Formula	Space group	Case	Functional	Remark	Result
rubidium potassium palladium bromide (RbKPdBr4)	Pmmm, No. 47	I substitutional on Br, 1 out of 16	DFT (PBEsol)	-	substitution energy 0.36 eV
cobalt chromium phosphide (CoCrP2)	Pmc2_1, No. 26	(110) surface plane, 8.2 Å slab	r2SCAN meta-GGA	-	average DOS within approximately ±0.2 eV of the Fermi level 0.455 states/eV per atom; spin polarisation in the vicinity of the Fermi level -29.88 %; largest single-site spin moment (m_max) 2.549 Bohr magnetons
tantalum niobium tungsten silicide (TaNbWSi6)	Fmm2, No. 42	(110) surface plane, 8.0 Å slab	HSE06 hybrid DFT	-	theoretical energy band gap 0.00 eV
Sc-Ni-Cu compound Sc2Ni5Cu5	Pmmm, No. 47	-	DFT (PBEsol)	-	average DOS within approximately ±0.4 eV of the Fermi level 0.726 states/eV per atom
aluminum niobium oxide (AlNbO4)	P2_12_12, No. 18	(010) surface plane, 7.4 Å slab	TASK	-	electron affinity 3.17 eV
Mg3HgTe2Se2	Cmm2, No. 35	-	DFT (PBEsol)	-	longitudinal acoustic velocity (polycrystalline average) 3.524 km/s; S-wave velocity of the polycrystalline material 1.667 km/s; θD from elastic constants 179.6 K
zirconium carbide (Zr3C)	-	(11-20) film, around 8 Å in thickness	HSE06 hybrid DFT	-	average DOS within approximately ±0.2 eV of the Fermi level 0.691 states/eV per atom
Pb7S3Se3Te	P1, No. 1	neutral Se vacancy (site 2 of 3), 28 atoms per supercell, pure elements as reference	DFT (PBEsol)	-	ΔEf 2.23 eV
Zn3S2Te	R3m, No. 160	neutral O interstitial, supercell of 24 atoms	r2SCAN0	-	theoretical max. energy gap near EF 2.304 eV; theoretical energy separation between the highest filled and lowest empty states 2.304 eV
CaAgRhH6	F-43m	Ir substituting for Rh, 1 in 4	SCAN	doubtful: it includes the strain energy of another functional's geometry	substitution energy -0.53 eV
La-In compound La5In3	I4/mcm, No. 140	(101) surface plane, 11.0 Å slab	r2SCAN meta-GGA	-	average nearest-neighbor distance ⟨dNN⟩ 3.266 Å; z_max − z_min of the slab's atomic positions 9.559 Å; shortest interatomic contact 3.038 Å
titanium tantalum aluminum carbide (Ti6TaAlC4)	P-6m2, No. 187	neutral Ti vacancy (site 2 of 3), supercell of 48 atoms	DFT (PBEsol)	-	average DOS within approximately ±0.4 eV of the Fermi level 0.449 states/eV per atom
magnesium cadmium zinc oxide (Mg3Cd4ZnO8)	Pmm2, No. 25	neutral O vacancy (next to 1 Cd and 5 Mg), 32 atoms per supercell, pure elements as reference	AM05	doubtful: it includes the strain energy of another functional's geometry	ΔEf 5.07 eV
As4Se3SBr4	Cm	-	DFT-LDA	-	atomic volume 24.7 Å3/atom
ordered Cs0.6Li0.4Br	Imm2, No. 44	neutral Cs vacancy (site 2 of 2), supercell of 30 atoms	r2SCAN meta-GGA	doubtful: the moment doesn't fit the electron count, so bands are partly filled on this k-mesh	cell spin magnetic moment 0.666 Bohr magnetons; largest single-site spin moment (m_max) 0.128 Bohr magnetons
barium lanthanum titanium oxide (BaLaTi2O5)	P4/mmm, No. 123	neutral native La interstitial, 36 atoms per supercell, pure elements as reference	HSE06 hybrid DFT	doubtful: it includes the strain energy of another functional's geometry	ΔEf 7.98 eV